| Compound | Space group | System | Method | Result |
|---|---|---|---|---|
| CuPd3 | Pmmm, orthorhombic | - | DFT (PBEsol) | Poisson's ratio (Voigt–Reuss–Hill average) 0.376; longitudinal sound speed in the polycrystalline material 4.805 km s⁻¹; vt (polycrystal) 2.145 km s⁻¹; Debye temperature from elastic wave velocities 300.0 K |
| beta-aluminum titanate | Cmcm, orthorhombic | [001] axis strained uniaxially by +1% | HSE06 hybrid DFT | theoretical electronic band gap 4.78 eV |